First-principles data

am-InGaZnO<sub>4</sub>, O atom (bonded to 2 In and 1 Ga; 3.93 Å from the defect) at an O vacancy (charge +2; the missing O was bonded to 1 Ga and 2 Zn; nearest metals Zn at 1.9 Å, Ga at 2.1 Å, Zn at 2.6 Å, Zn at 2.8 Å and Zn at 3.3 Å); r2SCAN meta-GGA (remark: such values missed their lab check; a learned potential made the glass); oxygen-17 quadrupolar coupling C_Q 5.43 MHz; asymmetry parameter of the nuclear quadrupole interaction 0.53
hydroxylated α-cristobalite SiO<sub>2</sub>(101) (single silanols, 4.9 OH/nm²), O atom (in C2H8GaHfO3; bonded to Ga and Hf; accepting an H bond from O) of the adsorbed product of the step Hf-O-H* + GaMe3 → Hf-O-GaMe2* + CH4 (earlier: HfCl4 binds at O-H and loses Cl as HCl, then H2O replaces the grafted group's Cl with OH, releasing HCl (three times)), coverage 0.61 per nm²; PBEsol ΔSCF on r²SCAN+rVV10 geometries (remark: not checked against measurements; the product may have lower forms); O 1s core-level shift with respect to O bound to 2 H atoms in gaseous H<sub>2</sub>O -3.99 eV
Mo(110) (clean surface), inhibitor layer of imidazole (bound by imidazole → C3H3N2* + ½ H2), 1.54 nm² cell; rev-vdW-DF2//r²SCAN+rVV10 (remark: r2SCAN+rVV10 missed its lab check on layers' densities and losses); differential adsorption reaction energy per molecule, 3.9 → 4.6 molecules/nm² (negative = exothermic) -1.13 eV; differential adsorption reaction energy per molecule, 4.6 → 5.2 molecules/nm² (negative = exothermic) -1.12 eV; differential adsorption reaction energy per molecule, 5.2 → 5.9 molecules/nm² (negative = exothermic) -0.52 eV; differential adsorption reaction energy per molecule, 5.9 → 6.5 molecules/nm² (negative = exothermic) 0.50 eV
non-crystalline HfO<sub>2</sub> carrying 6.7 OH per nm² of surface, Cl atom (bonded to Hf of the surface; accepting an H bond from O) of reacted SOCl2 (split into ClO2S (with O from the slab, on Hf) and Cl (on Hf)), coverage 0.84 per nm²; r²SCAN ΔSCF on r²SCAN+rVV10 geometries (remark: its lab check passed, but had no case like this; one small patch, and a learned potential made the glass; other products may be lower); Cl 2p3/2 binding energy (referenced to the vacuum level of the adsorbate-free surface, calibrated to one measured line) 201.96 eV
silicon, nitrogen interstitial paired with a substitutional carbon atom, in its lowest form at each charge; r2SCAN meta-GGA; relaxation volume in charge state -1 with the Fermi level at the valence band maximum -14.9 Å^3; relaxation volume in charge state -1 with the Fermi level at the conduction band minimum -12.1 Å^3; lower bound over defect orientations of the formation energy change per unit tensile biaxial strain in the (001) plane, charge -1, Fermi level at VBM 102 meV/%; max. slope of formation energy vs. (001) biaxial tensile strain across orientational variants of the defect, q = -1, E<sub>F</sub> = VBM 120 meV/%; dE_f/dε for uniaxial stress ∥ [110] (ε > 0 in tension, q = -1, E<sub>F</sub> = E<sub>VBM</sub>, min. over orientations) -16 meV/%; maximum strain derivative of the defect formation energy over orientations, uniaxial tension along [110], charge state -1, Fermi level at the VBM 119 meV/%
ruthenium, hydrogen diffusing interstitially, path: the lowest for long-range travel along one line; GGA-PBEsol; migration barrier E<sub>m</sub> 0.60 eV
a free-standing (111) film of 8 cation layers cut from monoclinic (P21/c) Hf0.5Zr0.5O2, Hf and Zr in alternate planes, with 4 × (O replaced by 2 F) on each face per 49 Å² cell; r²SCAN+rVV10 (remark: not checked against measurements); effective co-ordination number of cation layer 1, counting inwards from the face whose vacuum level is higher 6.2; effective co-ordination number of cation layer 2, counting inwards from the face whose vacuum level is higher 6.7; effective co-ordination number of cation layer 3, counting inwards from the face whose vacuum level is higher 6.7; effective co-ordination number of cation layer 4, counting inwards from the face whose vacuum level is higher 6.8; effective co-ordination number of cation layer 5, counting inwards from the face whose vacuum level is higher 6.8; effective co-ordination number of cation layer 6, counting inwards from the face whose vacuum level is higher 6.7
NiAl(110) (clean surface), Ta atom (bonded to 5 F, and to Ni of the surface) of intact adsorbed TaF5, coverage 1.08 per nm²; PBEsol ΔSCF on r²SCAN+rVV10 geometries (remark: its lab check passed, but had no case like this; its calibration, in a metal, may not carry over; less sure for a transition metal in a compound); Ta 4f7/2 core-level binding energy (CLBE, Fermi-level reference, aligned to one measured peak) 25.45 eV